[DFT-r2SCAN] Mg2BN2Br [C2/c]: elastic constant (C44) = 34.7 GPa, elastic constant (C55) = 24.6 GPa, elastic constant (C66) = 26.7 GPa, elastic constant (C15) = 19.0 GPa, elastic constant (C25) = -0.4 GPa, elastic constant (C35) = -9.0 GPa
[DFT-r2SCAN] cubic RuIrGaGe [F-43m]: elastic constant (C11) = 411 GPa, elastic constant (C12) = 151 GPa, elastic constant (C44) = 55.3 GPa
[DFT-r2SCAN] triclinic Mg2Nb2O7 [P-1]: elastic constant (C45) = -6.5 GPa, elastic constant (C46) = -3.7 GPa, elastic constant (C56) = 9.5 GPa
[r2SCAN+rVV10] orthorhombic Ba2MnSe3 [Pnma]: elastic constant (C44) = 23.7 GPa, elastic constant (C55) = 24.4 GPa, elastic constant (C66) = 30.4 GPa
[r2SCAN+rVV10] hexagonal AcBr3 [P6_3/m]: elastic constant (C11) = 40.6 GPa, elastic constant (C12) = 17.3 GPa, elastic constant (C13) = 26.3 GPa, elastic constant (C33) = 58.2 GPa, elastic constant (C44) = 23.5 GPa
[DFT-r2SCAN] orthorhombic MnRh4Ir [Cmmm]: elastic constant (C11) = 391 GPa, elastic constant (C12) = 172 GPa, elastic constant (C13) = 195 GPa, elastic constant (C22) = 397 GPa, elastic constant (C23) = 177 GPa, elastic constant (C33) = 385 GPa
[r2SCAN+U] monoclinic CsMnP4O12 [P2_1]: elastic constant (C44) = 25.3 GPa, elastic constant (C55) = 30.1 GPa, elastic constant (C66) = 24.4 GPa, elastic constant (C15) = 7.0 GPa, elastic constant (C25) = 1.0 GPa, elastic constant (C35) = 10.1 GPa
[r2SCAN+rVV10] triclinic C4H16Cl2CuN4O8 [P-1]: elastic constant (C44) = 8.7 GPa, elastic constant (C55) = 9.5 GPa, elastic constant (C66) = 13.4 GPa, elastic constant (C14) = 4.8 GPa, elastic constant (C15) = 3.2 GPa, elastic constant (C16) = 4.5 GPa
[r2SCAN+rVV10] monoclinic GeSeS [P2_1/c]: elastic constant (C46) = -0.5 GPa
[DFT-r2SCAN] rhombohedral MgB [R-3m]: elastic constant (C11) = 289 GPa, elastic constant (C12) = 30.2 GPa, elastic constant (C13) = 13.4 GPa, elastic constant (C33) = 185 GPa, elastic constant (C44) = 24.5 GPa, elastic constant (C14) = 3.8 GPa
[DFT-r2SCAN] monoclinic Ca2AuP2 [C2/m]: elastic constant (C44) = 41.6 GPa, elastic constant (C55) = 49.7 GPa, elastic constant (C66) = 10.0 GPa, elastic constant (C15) = -22.8 GPa, elastic constant (C25) = -14.4 GPa, elastic constant (C35) = -3.9 GPa
[DFT-r2SCAN] tetragonal CaPtGeSi2 [I4mm]: elastic constant (C11) = 150 GPa, elastic constant (C12) = 69.8 GPa, elastic constant (C13) = 79.8 GPa, elastic constant (C33) = 179 GPa, elastic constant (C44) = 47.6 GPa, elastic constant (C66) = 35.5 GPa
[DFT-r2SCAN] orthorhombic CaAlF5 [Immm]: elastic constant (C11) = 198 GPa, elastic constant (C12) = 77.2 GPa, elastic constant (C13) = 18.4 GPa, elastic constant (C22) = 133 GPa, elastic constant (C23) = 16.4 GPa, elastic constant (C33) = 278 GPa
[r2SCAN+U] monoclinic SrNi2F8 [C2]: elastic constant (C11) = 93.8 GPa, elastic constant (C12) = 18.4 GPa, elastic constant (C13) = 39.8 GPa, elastic constant (C22) = 76.1 GPa, elastic constant (C23) = 36.7 GPa, elastic constant (C33) = 79.7 GPa
[r2SCAN+rVV10] C7H5Cl2O2Re [P21/m]: elastic constant (C11) = 22.8 GPa, elastic constant (C12) = 5.0 GPa, elastic constant (C13) = 8.8 GPa, elastic constant (C22) = 26.6 GPa, elastic constant (C23) = 4.3 GPa, elastic constant (C33) = 26.5 GPa
[DFT-r2SCAN] orthorhombic MgPd2Ga5 [Immm] (remark: elastically unstable): elastic constant (C44) = 28.3 GPa, elastic constant (C55) = -1.0 GPa, elastic constant (C66) = 26.5 GPa
[DFT-r2SCAN] tetragonal Tb2Au2Sn [P4/mbm]: elastic constant (C11) = 132 GPa, elastic constant (C12) = 77.2 GPa, elastic constant (C13) = 70.3 GPa, elastic constant (C33) = 128 GPa, elastic constant (C44) = 45.7 GPa, elastic constant (C66) = 42.7 GPa
[DFT-r2SCAN] orthorhombic Y3Ag2Zn9 [Immm]: elastic constant (C11) = 162 GPa, elastic constant (C12) = 66.6 GPa, elastic constant (C13) = 35.5 GPa, elastic constant (C22) = 125 GPa, elastic constant (C23) = 67.5 GPa, elastic constant (C33) = 154 GPa
[DFT-r2SCAN] tetragonal YRu4Si2 [P4_2/mnm]: elastic constant (C11) = 264 GPa, elastic constant (C12) = 219 GPa, elastic constant (C13) = 159 GPa, elastic constant (C33) = 347 GPa, elastic constant (C44) = 99.8 GPa, elastic constant (C66) = 90.5 GPa
[DFT-r2SCAN] La6RhO12 [R-3]: elastic constant (C15) = -1.9 GPa
[DFT-r2SCAN] tetragonal BaPd4Si4 [I4/m]: elastic constant (C16) = 14.9 GPa
[DFT-r2SCAN] BaGaAl3 [I4mm]: elastic constant (C11) = 103 GPa, elastic constant (C12) = 26.3 GPa, elastic constant (C13) = 32.9 GPa, elastic constant (C33) = 110 GPa, elastic constant (C44) = 43.6 GPa, elastic constant (C66) = 42.9 GPa
[DFT-r2SCAN] hexagonal Ca3Ag3Sb2As [P-62m]: elastic constant (C11) = 101 GPa, elastic constant (C12) = 35.5 GPa, elastic constant (C13) = 35.9 GPa, elastic constant (C33) = 102 GPa, elastic constant (C44) = 36.9 GPa
[DFT-r2SCAN] tetragonal CaPd9Bi2 [P4/mmm]: elastic constant (C11) = 180 GPa, elastic constant (C12) = 106 GPa, elastic constant (C13) = 108 GPa, elastic constant (C33) = 172 GPa, elastic constant (C44) = 56.9 GPa, elastic constant (C66) = 51.1 GPa
[DFT-r2SCAN] monoclinic MnZnSb [P2_1/m]: elastic constant (C46) = 1.6 GPa
[DFT-r2SCAN] B-type Tb2O3: elastic constant (C46) = 7.2 GPa
[DFT-r2SCAN] tetragonal Sc2RuIr3Si4 [P-4m2]: elastic constant (C11) = 263 GPa, elastic constant (C12) = 159 GPa, elastic constant (C13) = 162 GPa, elastic constant (C33) = 270 GPa, elastic constant (C44) = 27.6 GPa, elastic constant (C66) = 59.5 GPa
[DFT-r2SCAN] monoclinic Zr2CuGe [P2_1/m]: elastic constant (C44) = 104 GPa, elastic constant (C55) = 61.3 GPa, elastic constant (C66) = 82.1 GPa, elastic constant (C15) = 5.6 GPa, elastic constant (C25) = -13.0 GPa, elastic constant (C35) = 24.4 GPa
[DFT-r2SCAN] monoclinic Na5OsO6 [C2/m]: elastic constant (C44) = 35.8 GPa, elastic constant (C55) = 47.0 GPa, elastic constant (C66) = 51.6 GPa, elastic constant (C15) = 11.7 GPa, elastic constant (C25) = 0.5 GPa, elastic constant (C35) = 2.6 GPa
[DFT-r2SCAN] tetragonal Sc6InBi [P4/mmm]: elastic constant (C11) = 95.4 GPa, elastic constant (C12) = 49.8 GPa, elastic constant (C13) = 47.7 GPa, elastic constant (C33) = 97.5 GPa, elastic constant (C44) = 52.5 GPa, elastic constant (C66) = 52.7 GPa
[r2SCAN+rVV10] monoclinic CuScTe2 [P2/m]: elastic constant (C46) = 8.2 GPa
[r2SCAN+rVV10] monoclinic CrW2Se4S2 [Pc]: elastic constant (C44) = 74.9 GPa, elastic constant (C55) = 16.6 GPa, elastic constant (C66) = 15.5 GPa, elastic constant (C15) = -0.4 GPa, elastic constant (C25) = -0.7 GPa, elastic constant (C35) = -14.6 GPa